Computed values

With r2SCAN+rVV10, we obtain for a surface Ti atom (bonded to 5 O, and to S of the adsorbate; 1.6 Å below the adsorbate-free surface's top heavy atom) beside intact adsorbed HexSH on hydroxylated anatase TiO2(001), with 4.7 terminal OH per nm² (coverage 0.78 per nm²) (remark: the real surface's full reconstruction is left out) a shortest Ti–O bond length of 1.83 angstrom, a maximum Ti–O bond length of 1.98 angstrom and a length of the Ti-S bond to the adsorbed species of 2.74 angstrom.